Simulation summary

When CaAu2GeS4 (space group I222) is calculated with r2SCAN meta-GGA, the E_form is -0.78 eV/atom.

We ran r2SCAN+rVV10 on Ga₃AlN₂As₂ (space group R3m) and found that its E_form is -0.27 eV/atom.